Computed values

c-BN, boron-on-nitrogen antisite, charge 0, spin 1, about Cs symmetry, nucleus: B with 4 B at 1.59 to 1.74 Å, part of the defect and with the most spin | DD-PBE0 on HSE06 geometries (remark: the ground state is unsure) | isotropic component of the boron-11 hyperfine interaction -7.03 MHz | A_dip(¹¹B) (A∥ = A_iso + 2A_dip) -17.4 MHz | boron-11 quadrupole coupling constant (QCC) -3.77 MHz | spin density integrated over the atom's Voronoi cell 0.722 electrons